Within DFT (r2SCAN), α-Ga2O3 (R-3c) doped with Nb on 6.25% of the Ga sites (2.6×10²¹ cm⁻³) (periodic array of neutral dopants, at the undoped r2SCAN lattice, site symmetry 3) (remark: not checked against measurements) is found to have an avg. NN bond length at the Nb atom of 2.102 Å, a minimum nearest-neighbour distance of Nb of 2.059 Å, a largest first-shell Nb–neighbor separation of 2.144 Å, a Nb offset from the regular lattice position of 0.01 Å, a M_tot per dopant of 1.93 μB and a mean nearest-neighbour distance at the substitution site in the pristine host of 1.999 Å.

N(CH3)3 surface species on a NiAl(100) slab with aluminum termination was studied in r2SCAN+rVV10//rev-vdW-DF2 (remark: the same calculation in rev-vdW-DF2 missed its lab check on binding energies), where its free energy of adsorption with harmonic vibrational contributions at 200 °C and 10 Pa equals 0.02 eV, its free energy of adsorption with harmonic vibrational contributions at 300 °C and 10 Pa equals 0.28 eV and its free energy of adsorption with harmonic vibrational contributions at 400 °C and 10 Pa equals 0.53 eV.